{"formula": "the reaction RuCp2* + H* → Ru(Cp)* + CpH* on Ru(10-15) precovered with 11.8 H per nm²", "case": "1.69 nm² cell", "xc": "r2SCAN+rVV10//rev-vdW-DF2", "remark": "the same calculation in rev-vdW-DF2 missed its lab check on clean surfaces' barriers; an adsorbate's ring lies on the surface, and has nearly left its metal; the barrier may be far too high, as the path may not begin at the reactant's lowest pose; the barrier may be too low, as DFT didn't follow the whole path; DFT didn't follow the whole path", "reaction barrier referenced to the separately adsorbed reactants [eV]": 1.84}